Simulation summary

Within MACE-MPA-0 (machine-learned potential), HfMoZr4N6 in Pm, #6 (+2.4% strain applied along the [001] axis) is found to have an energy relative to the unstrained cell of 5.089 meV/atom and a uniaxial stress, positive in tension of 5.655 GPa.